crystal	space group	case	functional	remark	result
Cu/β-Si3N4(0001) (single adatom, clean surface)	-	-	HSE06+D3(BJ)//r²SCAN+rVV10	the same calculation in r2SCAN+rVV10 missed its lab check on metal adatoms; the surface is metastable, as it has a lower form	adsorption energy from the free atom (negative if bound) -3.214 eV
NbB2	P6/mmm	Co migration by the vacancy mechanism, on Nb's site, paired with a vacancy of Nb	optB86b-vdW on r²SCAN geometries	the same calculation in r2SCAN missed its lab check; an upper bound; a lower path may be missing	activation energy of diffusion at a fixed vacancy concentration 4.66 eV
single Ag adatom on NH-covered TiN(111) (θ_NH = 1 ML, occupying the next N layer's sites)	-	unreacted with the surface	PBEsol	the same calculation in r2SCAN+rVV10 missed its lab check; an idealized termination	binding energy against the free atom (positive if bound) 0.71 eV
the reaction C2H6* → 2 CH3* on Al-terminated γ-TiAl(110)	-	-	harmonic transition-state theory on r²SCAN+rVV10//rev-vdW-DF2	the same calculation in rev-vdW-DF2 missed its lab check on barriers; the slab's lower magnetic state isn't used	log10 of the forward rate constant in s⁻¹ (200 °C) -18.5; log10 of the forward rate constant in s⁻¹ (300 °C) -13.2; log10 of the forward rate constant in s⁻¹ (400 °C) -9.4; log10 of the backward rate constant in s⁻¹ (300 °C, per site at unit coverages) -8.4; log10 of the reaction probability per collision from the gas (300 °C) -25.5
Mn at a Sc site of the [1-10] Σ3 (112) symmetric tilt grain boundary in ordered L1_2 Al3Sc	-	one solute atom per 1.64 nm²	PBEsol	not checked against measurements; the cut leaves faces that lie above the crystal's plain ones	Rice-Wang change in the work of separation per solute atom (negative if embrittling) (solute left where the cleavage finds it) 0.18 eV
single Mo adatom on Ru(0001) with 0.25 ML Ti substituted into the top layer	-	-	r²SCAN+rVV10	not checked against measurements; the added element's arrangement is assumed	hopping diffusion barrier in the easiest direction 1.605 eV
cubic indium oxide	-	C2-symmetric In site	HSE06	-	distance from In to O (the 2 nearest O) 2.13 Å; stretching force constant between In and O (the 2 nearest O) 5.9 eV/Å²; distance from In to O (the 3rd to 4th nearest O) 2.21 Å; stretching force constant between In and O (the 3rd to 4th nearest O) 3.4 eV/Å²; distance from In to O (the 5th to 6th nearest O) 2.22 Å; stretching force constant between In and O (the 5th to 6th nearest O) 3.3 eV/Å²
S substituting for Al at the Σ7 (321)[-111] symmetric tilt grain boundary in CsCl-type NiAl	-	one solute atom per 0.92 nm²	RPBE	not checked against measurements	Rice-Wang change in the work of separation per solute atom (negative if embrittling) (solute at its most stable site on either fracture surface) -1.75 eV
dissociation of adsorbed CoI2 into CoI* and I* on Si-terminated CoSi2(111)	-	-	optB88-vdW//rev-vdW-DF2	the same calculation in rev-vdW-DF2 missed its lab check	activation barrier from the adsorbed reactant 0.30 eV
SiHCl3 adsorbed on Si-terminated hexagonal MoSi2(10-11)	-	-	r²SCAN+rVV10//rev-vdW-DF2	the same calculation in rev-vdW-DF2 missed its lab check	adsorption energy (negative if bound) -0.42 eV; formation energy (against HCl(g), SiH4(g) and H2(g)) -2.96 eV
Si-O bond-breaking step in the wet etch of Si(OH)3-OAl(OH)2(H2O) (cluster model of Al silicate) by aqueous F⁻	-	3 further explicit waters, etchant at 1 mol/L, an alternative to the lowest path found, associative path	r²SCAN-D4/SMD//B3LYP-D4	this method missed its lab check; the metal has fewer neighbors than in many solids, so may react far more easily than its film; the metal may hold too few waters; forms with a further bridge, which can be much lower, were left out	Gibbs energy barrier at 25 °C (largest rise from the reactants or any minimum reached first) 61.8 kJ/mol
amorphous In-Zn oxide (In:Zn = 1:1)	-	O atom (bonded to 1 In and 3 Zn; 2.93 Å from the defect) at an O vacancy holding one H (charge +1; as H on metal; the missing O was bonded to 1 In and 3 Zn; nearest metals Zn at 1.9 Å, In at 1.9 Å, Zn at 2.1 Å, Zn at 2.6 Å and Zn at 3.3 Å)	r²SCAN	such values missed their lab check; a learned potential made the glass	quadrupole coupling C_Q of ¹⁷O 1.40 MHz; field-gradient asymmetry η 0.62